Ga$_2$Pd$_9$Ta (P4/mmm, tetragonal), neutral vacancy on the Pd sublattice (V$_\text{Pd}$) (site 4 of 4), 48-atom host supercell, chemical potentials taken from the elemental phases; PET-OMAD-S (machine-learned potential); E$_{form}$: 2.0 eV
TaNb2Rh3 (P4/mmm), neutral O interstitial, 24-atom cell, from the pure elements; DFT-PBEsol; E$_{form}$: -2.4 eV
Cu2GeTe3 (Fdd2), neutral Te vacancy (site 3 of 3), 24-atom cell, from the pure elements; DFT-PBEsol; E$_{form}$: 1.4 eV
SrZnO2 (P3121), neutral O vacancy, 36-atom cell, from the pure elements; DFT-PBEsol; E$_{form}$: 4.3 eV
TiTe2 (R-3m), neutral Te-on-Ti antisite, 36-atom cell, Ti-rich; HSE06+D3(BJ) (remark: doubtful: it includes the strain energy of another functional's geometry); E$_{form}$: 4.4 eV
Pd$_3$Mg$_2$Sb (P$\bar{3}$m1, trigonal), neutral Mg-on-Sb antisite defect (Mg$_\text{Sb}$), 36-atom host supercell, chemical potentials taken from the elemental phases; DFT-PBEsol; E$_{form}$: -0.3 eV
In$_2$Ag$_3$AuNi$_6$ (P3m1, trigonal), neutral vacancy on the Ag sublattice (V$_\text{Ag}$) (site 2 of 3), 36-atom host supercell, chemical potentials taken from the elemental phases; r2SCAN+SOC; E$_{form}$: 1.2 eV
Al$_2$Ti$_5$CN$_2$ (R$\bar{3}$m, rhombohedral), neutral N-on-C antisite defect (N$_\text{C}$), 40-atom host supercell, chemical potentials taken from the elemental phases; PET-OMat-S (machine-learned potential); E$_{form}$: -2.0 eV